ZrBr₂ (space group R3m, No. 160) by derived from diffusion Monte Carlo on cohesion (with LDA's fixed nodes, against r²SCAN+rVV10) -> cohesive-energy reduction from diffusion quantum Monte Carlo 0.05 eV atom⁻¹
Ba2AsI (space group R-3m) by derived from diffusion Monte Carlo on cohesion (with LDA's fixed nodes, against r²SCAN+rVV10) -> cohesive-energy reduction from diffusion quantum Monte Carlo 0.20 eV atom⁻¹
As₂TeSe₂ (space group R3m, No. 160) by derived from diffusion Monte Carlo on cohesion (with LDA's fixed nodes, against r²SCAN+rVV10) -> cohesive-energy reduction from diffusion quantum Monte Carlo 0.23 eV atom⁻¹
Ca₂BaP₂ (space group P3̄m1, No. 164) by derived from diffusion Monte Carlo on cohesion (with LDA's fixed nodes, against r²SCAN) -> cohesive-energy reduction from diffusion quantum Monte Carlo 0.11 eV atom⁻¹
SiF₄ (space group I4̄3m, No. 217) by derived from diffusion Monte Carlo on cohesion (with LDA's fixed nodes, against r²SCAN+rVV10) -> cohesive-energy reduction from diffusion quantum Monte Carlo -0.06 eV atom⁻¹
SbTeI (space group P3m1, No. 156) by derived from diffusion Monte Carlo on cohesion (with LDA's fixed nodes, against r²SCAN+rVV10) -> cohesive-energy reduction from diffusion quantum Monte Carlo 0.19 eV atom⁻¹
IO2 (space group C2) by derived from diffusion Monte Carlo on cohesion (with LDA's fixed nodes, against r²SCAN+rVV10) -> cohesive-energy reduction from diffusion quantum Monte Carlo 0.29 eV atom⁻¹
cubic Rb₃Sb by derived from diffusion Monte Carlo on cohesion (with LDA's fixed nodes, against r²SCAN+rVV10) -> cohesive-energy reduction from diffusion quantum Monte Carlo 0.08 eV atom⁻¹
ZrI₂ (space group R3m, No. 160) by derived from diffusion Monte Carlo on cohesion (with LDA's fixed nodes, against r²SCAN+rVV10) -> cohesive-energy reduction from diffusion quantum Monte Carlo 0.05 eV atom⁻¹
ClO2F (space group Cm) by derived from diffusion Monte Carlo on cohesion (with LDA's fixed nodes, against r²SCAN+rVV10) -> cohesive-energy reduction from diffusion quantum Monte Carlo 0.37 eV atom⁻¹